Computed values

At the SOGGA level, Ca substituting for V in paramontroseite VO2 [Pnma] (1 in 8) shows an electronic DOS in a window of about ±0.4 eV centered on the Fermi energy of 0.398 states/eV per atom, a spin polarization around the Fermi energy of 66.82 %, a net spin magnetic moment per cell of 5 μB and a maximum site-projected spin moment of 1.323 μB.
According to AM05, InAl2PSb2 [Cm, monoclinic] has an electronic DOS in a window of about ±0.4 eV centered on the Fermi energy of 0.055 states/eV per atom.
At the LDA level, Y2Ir4RhB4 [Fmmm] (remark: doubtful: the average over energy may be far from the value at the Fermi level itself, and can even change the other way) shows an electronic DOS in a window of about ±0.4 eV centered on the Fermi energy of 0.280 states/eV per atom.
At the MS2 level, Ca2RhZn3 [R-3m] shows an electronic DOS in a window of about ±0.4 eV centered on the Fermi energy of 0.574 states/eV per atom.
At the PBEsol level, a neutral Si vacancy (site 2 of 13) in Ge2Si13C [Cm] (32-atom cell) shows an electronic DOS in a window of about ±0.4 eV centered on the Fermi energy of 0.162 states/eV per atom.
At the r2SCAN+SOC level, Y4RuIr [C2/c, monoclinic] shows an electronic DOS in a window of about ±0.4 eV centered on the Fermi energy of 0.751 states/eV per atom.
At the r²SCAN level, Co5Ni2Ga [Amm2, orthorhombic] shows an electronic DOS in a window of about ±0.4 eV centered on the Fermi energy of 0.789 states/eV per atom, a spin polarization around the Fermi energy of -60.50 % and a maximum site-projected spin moment of 1.978 μB.
At the MS1 level, Sb substituting for Au in Hf2AuN [P63/mmc] (1 in 8) shows an electronic DOS in a window of about ±0.4 eV centered on the Fermi energy of 0.419 states/eV per atom.